Simulation summary

rev-vdW-DF2 gives F occupying an interstitial site under the Si-terminated (021) face of C49-TiSi2 (axes a < c < b, the most weakly bound atom of an adsorbed layer of 4.9 F atoms/nm² (4 per cell), with the others left on the surface, most stable site 2.37 to 4.73 Å deep) (remark: the real surface would probably be partly covered by its own adatoms) a max. host atom displacement (combined effect of all F in the cell) of 0.78 angstrom and a host-lattice strain energy per cell due to all F atoms of 2.72 eV.

rev-vdW-DF2 gives subsurface interstitial B under the ferromagnetic Ni(100) surface (1.8 B atoms/nm², most stable site up to 2.15 Å deep) (remark: a host atom moved far off its site) a largest atomic displacement in the host lattice of 1.42 angstrom and a lattice distortion energy of the host of 0.82 eV.